Calculated properties

With HSE06, we obtain for cubic Zr2C a density of states N(E) averaged over approximately EF ± 0.4 eV of 0.282 states/eV per atom.

Calculations on the (010) surface of La3Rh2In3 in C2/m (11.9 Å film) with HSEsol yield a calculated energy band gap of 0.0 eV.